At the PBEsol+DMFT level, Ti on the Si site in pyrite-type SiN2 (on 1 of 16 sublattice sites) shows a largest lasting moment of a d shell in the paramagnet of 0.000 μB and a largest instantaneous moment of a d shell of 1.200 μB.
At the PBEsol level, Ni on the Zn site in Ag5ZnSb (space group #123) (on 1 of 4 sublattice sites) shows a density of states within about 0.4 eV of the Fermi level of 0.400 states/eV per atom.
According to GW (G0W0@r²SCAN), CdGa4O7 (space group #15) has a calculated widest gap near the Fermi level of 3.981 eV and a calculated gap between filled and empty levels of 3.981 eV.
According to LDA, TiTaNbRh (space group P4mm) (remark: doubtful: it includes the strain energy of another functional's geometry) has a formation energy of -0.3 eV per atom.
At the HSEsol level, a (110)-oriented surface of ordered Mg0.5Zn0.5Sc (space group #99) (11.1 Å thick film) shows a density of states within about 0.2 eV of the Fermi level of 0.709 states/eV per atom.
According to HSE06, TaPt (space group #129) has a density of states within about 0.2 eV of the Fermi level of 0.323 states/eV per atom and a mean Fermi velocity of 7.410 10⁵ m/s.
At the PBEsol level, TaRh (space group P4/mmm) shows a formation energy of -0.5 eV per atom.
At the HSE12s level, the (110) surface of Ta2VW3 (space group P4/mmm) (8.9 Å film) (remark: doubtful: it includes the strain energy of another functional's geometry) shows a surface energy of 3.2 J/m².
At the PBEsol level, K3RbCu2Au2Cl4Br8 (space group #115) (remark: doubtful: the cell and its end members may not have kept one structure) shows an energy of mixing from Rb2CuAuCl2Br4 and K2CuAuCl2Br4 in the I4/mmm structure of 0.001 meV/atom.
According to PBEsol, a (11-20)-oriented surface of Au4In2Sb (space group #166) (9.0 Å thick film) has a calculated band gap of 0.0 eV.
At the HSE06 level, a neutral Se vacancy (next to 6 Mg) in MgScSe2 (space group P-3m1) (36-atom cell) shows a density of states within about 0.4 eV of the Fermi level of 0.314 states/eV per atom.
At the HSEsol level, a neutral N interstitial in ZrTi2AgN (space group P4/mmm) (30-atom cell) shows a density of states within about 0.4 eV of the Fermi level of 0.437 states/eV per atom.
At the HSE06 level, TiNbGaC (space group #186) shows an elastic constant C33 of 298.2 GPa, an elastic constant C44 of 134.5 GPa and a Poisson's ratio (Hill average) of 0.220.
At the HSE06 level, ScPdGa (space group P-6m2) shows a density of states within about 0.4 eV of the Fermi level of 0.442 states/eV per atom.
According to r²SCAN+SOC, P on the Se site (site 1 of 8) in Ta2WMoSe8 (space group #156) (on 1 of 24 sublattice sites) (remark: doubtful: it includes the strain energy of another functional's geometry) has a substitution energy of 1.4 eV.
At the r²SCAN level, Sn on the Se site in stannite Cu2CdGeSe4 (space group #121) (on 1 of 16 sublattice sites) shows a substitution energy of 2.2 eV.
At the PBEsol level, Sc2CF2 MXene (space group #164) shows a shear modulus (Hill average) of 42.93 GPa, a Young's modulus (Hill average) of 100.8 GPa, an elastic constant C11 of 254.9 GPa, an elastic constant C12 of 61.66 GPa, an elastic constant C13 of 22.61 GPa and an elastic constant C33 of 20.45 GPa.
At the r²SCAN+SOC level, Zn on the Al site in Ir3RhAl4 (space group #139) (on 1 of 16 sublattice sites) shows a density of states within about 0.4 eV of the Fermi level of 0.223 states/eV per atom.
According to r²SCAN+rVV10, TiMo3S2Te6 (space group P3m1) has a lattice constant a of 3.477 Å and a lattice constant c of 27.40 Å.
At the PBEsol level, a (100)-oriented surface of Ge2Si2C (space group #44) (5.4 Å thick film) (remark: doubtful: the cells may differ in a second way, such as a distortion that only some of them made, so their differences needn't come from the stated change) shows a density of states within about 0.2 eV of the Fermi level of 0.324 states/eV per atom.
At the r²SCAN level, a sheet of Mo2SeS3 (remark: doubtful) shows an ionization potential of 6.1 eV.
At the PBEsol level, a neutral Rb-on-K antisite in RbK2H2F (space group I4/mmm) (30-atom cell, from the pure elements) shows a formation energy of 0.1 eV.
At the TM level, Pt substituting for Zn in Zn2SiO4 (space group I-42d) (1 in 8) shows a net spin moment of the cell of 2 μB and a largest spin moment on one atom of 1.361 μB.
At the DD-RSH-CAM level, Cd2SiGeP4 (space group I-4) shows a calculated band gap of 2.0 eV.